DFT results

formula  space group  case  method  remark  result
CuAl2-type FeGe2  -  (110) biaxial strain, ε = +1.6%  HSEsol  -  atomic volume 14.7 A^3/atom
tetragonal SrAg2S2  #141  -  PET-OMat-S (machine-learned potential)  -  GH 15.50 GPa; E_VRH 40.99 GPa; elastic constant C11 58.96 GPa; elastic constant C12 14.82 GPa; elastic constant C13 28.91 GPa; elastic constant C33 103.3 GPa
tetragonal ordered Ir2NiAl0.5In2.5  #139  -  HSE  -  wavenumber of the lowest-lying optical phonon at the Brillouin zone centre (negative if imaginary) 69.23 cm^-1
orthorhombic Ba2Zn3Ga  #25  -  HSE  -  atomic volume 29.3 A^3/atom
As3PS6  P21  -  r2SCAN+D3(BJ)-ATM  -  formation energy -0.24 eV atom⁻¹
hexagonal Ti2TaCu6  #191  -  PET-MAD-S 1.6 (machine-learned potential)  -  elastic constant C44 23.48 GPa; ν (Hill average) 0.347; vL (polycrystal) 4.676 km/s; transverse sound velocity vt of the polycrystalline aggregate 2.261 km/s; ΘD (elastic) 319.6 K
rhombohedral Fr4ZnAsP  #160  -  GGA-PBEsol  doubtful  average electronic part of the relative permittivity 6.153; mean long-wavelength refractive index 2.481
alpha-Sn  -  -  WC  -  density of states within about 0.2 eV of the Fermi energy 0.081 states/eV per atom
BiGa3Se6  Pm  -  rVV10  -  atomic volume 26.8 A^3/atom
monoclinic ordered CaHf0.5Zr0.5Sb0.5P1.5  #6  (001) biaxial strain, ε = -1%  HSE  -  density of states within about 0.2 eV of the Fermi energy 0.110 states/eV per atom; energy relative to the unstrained structure 2.068 meV per atom; half-trace of the in-plane stress tensor (compression negative) -1.468 GPa
tetragonal ordered VNiGe0.5Si0.5  #99  -  r2SCAN+rVV10  -  atomic volume 12.4 A^3/atom
BaCaZn2In2  P-3m1  -  HSE  -  formation energy -0.41 eV atom⁻¹